Computed values

Q: What does r2SCAN+rVV10 give for initially bare GaN(10-10), after replacing 2.0 N per nm² by 3 Br each (0.99 nm² cell) (remark: from a provisional projection)?
A: The mean Br-Ga ICOHP (added Br bonded to 2 Ga) is -4.08 eV and the mean Br-Ga bond order ICOBI (added Br bonded to 2 Ga) is 0.58.